First-principles data

Compound	Case	Functional	Remark	(0/+1) CTL below the CBM [eV]	(-1/0) CTL below the CBM [eV]	(0/+1) CTL above the VBM [eV]	(-1/0) CTL above the VBM [eV]
one N atom replacing one O atom in a-InGaZnO4 cooled at a rate of 270 K ps⁻¹	mean over sites	HISS	a learned potential made the glass; not checked against measurements, and a related check on crystals missed; a single hole may be bound too weakly	1.35	1.23	2.01	2.12